## a-InGaZnO4, Ga atom (bonded to 5 O; 2.33 Å from the defect) at interstitial H (charge -1; as a hydroxyl; nearest metals Zn at 2.3 Å, Ga at 2.3 Å, In at 2.6 Å, Ga at 2.7 Å and Ga at 3.2 Å)
LAK on r²SCAN geometries results
remark: such values missed their lab check; a learned potential made the glass; it may ionize in a larger cell; metals trap two of the electrons, and in HSE06 such forms are almost never as stable as charge +1; includes a lasting rearrangement of the glass; the sign means little, as η is near 1
quadrupole coupling C_Q of ⁷¹Ga: -15.7 MHz